Calculated properties

With HISS, we obtain for the (100) surface of BaZn2InSn (P4/nmm) (7.0 Å film) a computed band gap of 0.00 eV.

With DFT (r2SCAN), we obtain for double perovskite Ba2CaTeO6(110) (thickness t = 11.8 Å) a computed band gap of 3.00 eV.

Calculations on a (11-20)-oriented slab of PtAg3 (t_film ≈ 8 Å, surface ∥ parent {110}_cubic, outermost Ag → Mg) with HSEsol yield a computed band gap of 0.00 eV.

With DFT (r2SCAN), we obtain for LaCu3Ge2(10-10) (No. 194) (thickness t = 10.6 Å) a computed band gap of 0.00 eV.